Compound  Symmetry  System  Functional  Donor ionisation energy (EC − ED) [eV]  Acceptor ionization energy ΔEA from the valence band edge [eV]  Depth of the defect's deepest level from the nearer band edge [eV]
LaY3O6  Ia-3, cubic  nitrogen at an interstitial site (N_i)  r2SCAN, against HSE06's band edges  3.30  2.42  2.42